- the gas-phase oxidative addition RhCl(CO) + N2H4 → Rh(NH2)2Cl(CO): transition-state theory with Eckart tunneling on r2SCAN-D4//ωB97X-D3(BJ) (remark: the same calculation in ωB97M-V missed its lab check on rates; part of the path wasn't followed, so the barrier may be higher; needs a change of spin, so may be far slower; a far lower saddle may exist; may be far slower at low pressure; another path may be far faster) log10 of the high-pressure-limit rate constant (cm³ molecule⁻¹ s⁻¹) for the triplet pathway at 100 °C -14.3, log10 of the high-pressure-limit rate constant (cm³ molecule⁻¹ s⁻¹) for the triplet pathway at 200 °C -14.1, log10 of the high-pressure-limit rate constant (cm³ molecule⁻¹ s⁻¹) for the triplet pathway at 300 °C -13.9, log10 of the high-pressure-limit rate constant (cm³ molecule⁻¹ s⁻¹) for the triplet pathway at 400 °C -13.7
- monoclinic HfO₂ (P2₁/c), niobium-on-hafnium substitution (Nb_Hf), net spin 0 μB at charge +1 and 1 μB at charge 0: HISS (remark: the host also self-traps holes; such barriers missed their lab check, and real ones can be far lower) Marcus barrier for hole capture in charge state 0 2.40 eV
- diamond-cubic Ge (Fd-3m), substitutional zinc (Zn_Ge), charge -2, no free-carrier scattering, 1e20 defects/cm³: r2SCAN + T-matrix and Boltzmann transport (remark: this method missed its lab check on dopants that give free carriers) phonon heat conductivity at a temperature of 200 K 68.1 W m⁻¹ K⁻¹, phonon heat conductivity at a temperature of 400 K 35.7 W m⁻¹ K⁻¹, phonon heat conductivity at a temperature of 600 K 24.1 W m⁻¹ K⁻¹
- gaseous PhNO2, name: nitrobenzene: ωB97M-V//ωB97X-D3(BJ) C 2p component of the MO hosting the attached electron after geometry relaxation of the anion 39 %, O 2p component of the MO hosting the attached electron after geometry relaxation of the anion 38 %, N 2p component of the MO hosting the attached electron after geometry relaxation of the anion 20 %, rms radius of the anion orbital holding the extra electron after geometry relaxation 2.2 Å
- one added water molecule (whole or as two hydroxyls) in amorphous InGaZnO4 (cooled at 3 K/ps), at a site beside a void where it rests at charge 0 as two hydroxyls, with O bonded to Ga at 1.90 Å, In at 2.29 Å, and O bonded to Ga at 1.99 Å, Ga at 2.05 Å, Zn at 2.21 Å: HISS (remark: a learned potential made the glass; not checked against measurements, and a related check on crystals missed; one site in one model) E(2 OH) − E(intact molecule) -0.28 eV
- 5-layer stack of WSe2 in AbA CaC BcB AbA BaB stacking, sites lettered from the bottom, anions in capitals: rev-vdW-DF2 (remark: not checked against measurements) atom-averaged electrostatic potential of layer 2 minus that of layer 1 (counting from the bottom) 62.0 mV, atom-averaged electrostatic potential of layer 3 minus that of layer 2 (counting from the bottom) 53.4 mV, atom-averaged electrostatic potential of layer 4 minus that of layer 3 (counting from the bottom) 52.4 mV, atom-averaged electrostatic potential of layer 5 minus that of layer 4 (counting from the bottom) -9.2 mV
- RuAl (Pm-3m), iron-on-ruthenium substitution (Fe_Ru): optB86b-vdW on r2SCAN geometries (remark: not checked against measurements) E_sol(Fe), μ_Fe = E_bulk(Fe), μ_Ru = E_bulk(Ru) 0.58 eV
- RuTi (Pm-3m), neutral titanium vacancy (V_Ti), removed Ti referred to the pure element: PBEsol on rescaled r2SCAN geometries (remark: not checked against measurements) E_f 3.63 eV
- HfSiO4 (I41/amd), B on Si's site, charge 0, spin 1/2, about Cs symmetry, nucleus: Hf with 8 O at 2.06 to 2.30 Å, 2.3 Å from the atom with the most spin: DFT-HSE06 net spin within the atom's Voronoi cell -0.007 electrons, atomic p spin population ρ_p (PAW sphere) -0.001 electrons, atomic d spin population ρ_d (PAW sphere) -0.006 electrons
- antipolar orthorhombic (Pbca) HfO2 with Si on 6.25% of the cation sites, clamped to the polar phase's (001) plane at +1% biaxial strain, in its own lowest orientation, one quasi-random Hf30Si2O64 cell: DFT (LDA) (remark: not checked against measurements) shortest edge length of the pseudo-cubic unit cell 4.886 Å, intermediate edge length of the pseudocubic cell 4.998 Å, longest pseudocubic lattice parameter 5.259 Å
- clean (10-10) face of GaN, neutral Ge atom on Ga's site, 1.32 nm² cell: r2SCAN+rVV10 (remark: the reference has a trapped carrier, so it depends on that one's depth) Bader charge of the Ge atom (in the top atomic layer) 1.47 e, Bader charge of the Ge atom (in the second atomic layer) 2.10 e, Bader charge of the Ge atom (in the third atomic layer) 2.05 e, Bader charge of the Ge atom (in the fourth atomic layer) 2.07 e, Bader charge of the Ge atom (in the sixth atomic layer) 2.07 e
- gas-phase negative ion formation via e⁻ + SiF₂ClBr → SiF₂Br + Cl⁻: PBE0-D3(BJ)//ωB97X-D3(BJ) (remark: not checked against measurements) E_th (thermochemical, 0 K) 1.22 eV
- a rearranged form of bare C54-TiSi2(001), after adsorbing 5.1 H per nm², 1.57 nm² cell: r2SCAN+rVV10 (remark: from a provisional projection) mean ICOHP of the intact back bonds to Si, Ti before the modification (surface Si bonded to 1 H of the added atoms) -3.19 eV, mean ICOHP of the intact back bonds to Si, Ti after the modification (surface Si bonded to 1 H of the added atoms) -2.76 eV
- free-standing ZrO₂ slab (parent phase: tetragonal P42/nmc, orientation: (101), cation layers: 5), indexed on a 3.6 × 3.6 × 5.2 Å cell, with 1 × (3 O replaced by 2 N) on each face per 45 Å² cell: r2SCAN+rVV10 (remark: the same calculation in HSE06 missed its lab check; it may have no barrier to the lower form; only metastable; the k-mesh can miss a band edge) ionisation energy I from bulk E_v at the face with higher E_vac 7.28 eV, ionisation potential from the bulk valence band maximum at the lower-vacuum-level face 6.93 eV
- dissociative attachment (e + CO → C + O⁻, gas phase): CCSD(T)//ωB97X-D3(BJ) (remark: not checked against measurements) E_th (thermochemical, 0 K) 9.61 eV
- gas-phase reaction SeH(NiPr2) → SeH + NiPr2: PBE0-D3(BJ) Se-N bond length to the leaving ligand in the reactant 1.828 Å, total Wiberg-Mayer bond index to the leaving ligand 0.97, relaxed force constant of the breaking bond 302 N/m, Bader charge of the leaving ligand in the reactant -0.33 e, electronic dissociation energy with fragments kept at their geometries in the reactant 232 kJ mol⁻¹